PBEsol gives Mg1 Se2 Zn1 (R3m, rhombohedral) (+1.5% axial strain in the [11-20] direction) an elastic strain energy of 0.952 meV atom⁻¹ and a stress along the uniaxial loading direction (positive for tension) of 0.835 GPa.
r²SCAN predicts that Cr2 Ni2 O7 Rb2 (P-31m, trigonal) has a magnetization M of 0.00 μ_B/atom.
HSEsol gives a 2D slab of Pt1 S2 Se2 Sn1 (strained +1.2% along both in-plane axes) a computed minimum vertical band gap of 2.089 eV.
PBE0@PBE predicts that hexagonal Rb₃Sb (-4.5% uniaxial deformation along [1-100], cell otherwise fixed) (remark: doubtful: the step to a band edge, which was taken from another method's bands, may not hold here) has a computed minimum vertical band gap of 1.506 eV. In experiments on Rb3Sb (cubic, Li3Bi type, Fm-3m), the band gap is 1.0 eV (p-type).
PET-MAD-S 1.6 (machine-learned potential) gives NaCuI2 (P4/mmm) a modulus of rigidity (Hill average) of 15.31 GPa, a Hill-averaged Young's modulus of 39.40 GPa, an elastic constant C11 of 53.92 GPa, an elastic constant C12 of 20.26 GPa, an elastic constant C13 of 19.42 GPa and an elastic constant C33 of 51.11 GPa.
PBE predicts that Ga2 La1 Lu1 O6 (P4/mmm, tetragonal) (remark: doubtful) has a directionally averaged hole effective mass (harmonic mean) of 1.661 mₑ.
MACE-MPA-0 (machine-learned potential) gives ZrMoN2 (P-6m2) a compression modulus of 316 GPa.
r²SCAN gives PdRhCo4Pt2 (P2/m) (remark: doubtful: it includes the strain energy of another functional's geometry) a formation enthalpy of -0.01 eV atom⁻¹.
r²SCAN predicts that Cd4 Hf1 O8 Sn1 (P2/m, monoclinic) (remark: doubtful) has a directionally averaged hole effective mass (harmonic mean) of 1.499 mₑ.
PBEsol gives Co3 Rh3 Ru2 (P3m1, trigonal) (+3% (0001) biaxial strain) a lattice constant a of 2.714 angstrom, a length of lattice vector c of 16.36 angstrom, a crystallographic density Dx of 10.94 g/cm3, an average nearest-neighbor distance ⟨dNN⟩ of 2.553 angstrom, a min. Co–1NN distance of 2.528 angstrom and a longest Co bond length in the first coordination shell of 2.714 angstrom.
LDA gives Li2 S4 Sn1 Zn1 (I-42m, tetragonal) (+0.75% axial strain in the [100] direction) a cell volume per atom of 20.1 Å^3/atom.
PBEsol predicts that perovskite YCrO₃ (-1.5% (001) biaxial strain) (remark: not the ground state) has a largest local magnetic moment (spin contribution) of 2.292 μB, an elastic strain energy of 5.199 meV atom⁻¹ and a direction-averaged in-plane stress σip (positive for tension) of -5.117 GPa. Measurements on unstrained YCrO3 (orthorhombic perovskite, Pnma) find an ordered moment of 3 μB (for Cr, neutron diffraction).